Computed values

silver rhodium chloride Ag2RhCl6 [R-3, no. 148], neutral oxygen at an interstitial site (O_i), 36-atom cell, from the pure elements
functional: OFR2
remark: doubtful: it includes the strain energy of another functional's geometry
ΔEf: 2.03 eV

stannite SnZnCu2S4, scandium substituting for tin (Sc_Sn), 1 in 5
functional: HSE06 hybrid DFT
remark: doubtful: a missing or small moment may come from starting with too little spin, or none
substitutional energy: -2.59 eV

scandium manganese aluminum silicide Sc3MnAl3Si2 [P-62m, no. 189], (10-10) surface, 17.1 Å film
functional: DFT (PBEsol)
remark: not the ground state
surface formation energy: 1.71 J/m2

scandium hafnium nitride Sc3Hf5N8 [R-3m, no. 166], neutral hafnium vacancy defect (v_Hf) (site 2 of 3), 32-atom cell
functional: OFR2
mean density of states in a window of roughly ±0.4 eV centred on EF: 0.203 states/eV per atom

Pb7Se4Te3 [Cm, no. 8], neutral antisite selenium on the lead sublattice (Se_Pb) (site 2 of 7), 42-atom cell, from the pure elements
functional: DFT (PBEsol)
ΔEf: 2.24 eV

Al2Ga3N2As3 [Cm, no. 8], neutral arsenic interstitial (As_i), 40-atom cell, from the pure elements
functional: DFT (PBEsol)
ΔEf: 2.30 eV

W3Sn [Pm-3n]
functional: WC
mean density of states in a window of roughly ±0.4 eV centred on EF: 0.513 states/eV per atom

mercury tin sulfide HgSnS [P21/m, no. 11], (010) surface, 6.0 Å film
functional: rMS-RPBEl
theoretical lowest direct band-gap energy E_dir: 1.150 eV

cobalt gallium selenide Co4GaSe8 [F-43m, no. 216], (001) surface, 5.0 Å film
functional: vdW-DF3-opt1
mean density of states in a window of roughly ±0.2 eV centred on EF: 0.880 states/eV per atom

Ga3InNAs3 [Pm, no. 6], neutral indium vacancy defect (v_In), 32-atom cell
functional: r2SCAN+rVV10
mean density of states in a window of roughly ±0.4 eV centred on EF: 0.230 states/eV per atom

Cu7Zn intermetallic [Fm-3m, no. 225], neutral zinc vacancy defect (v_Zn), 32-atom cell, Cu-rich
functional: r2SCAN meta-GGA
ΔEf: 1.12 eV

CoPdNi2 intermetallic [P4/mmm, no. 123], (110) surface, 7.3 Å film
functional: r2SCAN meta-GGA
theoretical E_gap: 0.00 eV